First-principles data

Crystal & Symmetry & Method & Remark & Result \\
\hline
PdNiP & P$\bar{6}$2m & HSE12s & - & computed band gap E$_g$ 0.00 eV \\
LaLi$_5$F$_8$ & I$\bar{4}$m2 & r²SCAN & without LO-TO splitting & top zone-centre optical mode 550 cm-1 \\